Simulation summary

Crystal	Space group	Method	Maximum phonon frequency at Γ (simulation cell) [cm-1]
As	R-3m	vdW-DF-cx	324.7